Calculated properties

Calculations on the reaction O-H* + HfCl4 → O-HfCl3* + HCl at a full inhibitor layer of aniline (bound by aniline + OH* → C6H6N* + H2O; 3.3 per nm²) on hydroxyl-covered hexagonal La2O3(0001) (OH coverage 10.0 nm⁻²) (1.20 nm² cell, gas at 10 Pa) with transition-state theory on optB88-vdW//r²SCAN+rVV10 (remark: not checked against measurements; from a constrained structure, not a true saddle; the slab has a lower form; the surface has many forms, and lower ones may exist; with estimated vibrations) yield a log10(r_net / s⁻¹) per site at 150 °C, competing reactions neglected of -6.9, a log10(r_net / s⁻¹) per site at 250 °C, competing reactions neglected of -5.5 and a log10(r_net / s⁻¹) per site at 350 °C, competing reactions neglected of -4.6.
With transition-state theory on rev-vdW-DF2//r²SCAN+rVV10, we obtain for bis(cyclopentadienyl)dimethylhafnium adsorbed on a full inhibitor layer of aniline (bound by aniline → C6H6N* + ½ H2; 1.9 per nm²), less one molecule per cell, on pristine Ru(0001) (1.57 nm² cell, gas at 10 Pa) (remark: not checked against measurements; with estimated vibrations) a log10 θ_mol,eq (fractional, non-reactive) at 250 °C of -1.7.
With transition-state theory on r²SCAN+rVV10, we obtain for the reaction C6H11O* + H2O → C6H12O + OH* at a full inhibitor layer of 3-hexyne (bound by hexyne + H* → C6H11*; 2.8 per nm²) on wurtzite CoO(0001) with 5.7 bridging OH per nm² (a model of cobalt's native oxide) (1.40 nm² cell, gas at 10 Pa) (remark: this method missed its lab check on layers' densities and losses; a higher saddle may lie on the way; includes a rearrangement of the surface; the top comes before the co-reactant splits) a kB T² d ln k/dT for the reaction from the adsorbed state at 250 °C of 1.27 eV, a log10 A (s⁻¹), reaction from the adsorbed state, 250 °C of 13.4 and a decadic logarithm of the rate coefficient in s⁻¹ for reaction out of the adsorbed state at 250 °C of 1.1.
Calculations on bis(ethylcyclopentadienyl)ruthenium adsorbed on a full inhibitor layer of aniline (bound by aniline → C6H6N* + H*; 1.4 per nm²) on amorphous SiO2 dried to 1.4 free OH per nm², with strained Si atoms exposed (1.45 nm² cell) with optB88-vdW//r²SCAN+rVV10 (remark: not checked against measurements; one patch of a glass that a learned potential made; the slab has a lower form) yield an energy of molecular adsorption, with negative values meaning bound of -1.22 eV.
With HSE06-D3(BJ)//r²SCAN+rVV10, we obtain for (cyclopentadienyl)tris(dimethylamido)hafnium adsorbed on dimerized Si(100)-(2×1) slab bearing one NH2 per dimer along one side of the row and one H per dimer along the other (1.18 nm² cell) (remark: not checked against measurements) an energy of molecular adsorption, with negative values meaning bound of -0.82 eV.
With transition-state theory on optB88-vdW//r²SCAN+rVV10, we obtain for bis(ethylcyclopentadienyl)ruthenium adsorbed on a full inhibitor layer of butyltrihydroxysilane (bound by Si(nBu)(OH)3 → SiC4H11O3* + ½ H2; 5.4 per nm²) on bare Cu(111) (1.48 nm² cell, gas at 10 Pa) (remark: not checked against measurements; the reference layer relaxed to a lower form; with estimated vibrations) a log10 θ_mol,eq (fractional, non-reactive) at 250 °C of -8.5.
With transition-state theory on optB88-vdW//r²SCAN+rVV10, we obtain for the reaction Mo(cht)(CO)2* + H2 → MoH(cht)(CO)2* + H* (with that H on an atom that held the fragment, with further changes of bonds) on amorphous HfO2 with 6.7 OH per nm² on which Mo(cht)(CO)3 has adsorbed as Mo(cht)(CO)2* with release of CO (1.19 nm² cell, gas at 10 Pa) (remark: not checked against measurements; one patch of a glass that a learned potential made; other bonds change too; the precursor's own reaction is doubtful; the reference surface relaxed to a lower form; the saddle may be that of another motion; the surface rearranged as it relaxed; with estimated vibrations) a decadic logarithm of the rate coefficient in s⁻¹ for reaction out of the adsorbed state at 250 °C of 2.6.
Calculations on the reaction Ge-H* + MoOCl4 → Ge-Cl* + MoHOCl3 on Ge(100)-(2×1) with two H per dimer, one on each dimer atom (1.28 nm² cell) with optB88-vdW//r²SCAN+rVV10 (remark: r2SCAN+rVV10 missed its lab check on barriers) yield an ETS relative to the separated reactants of -0.32 eV.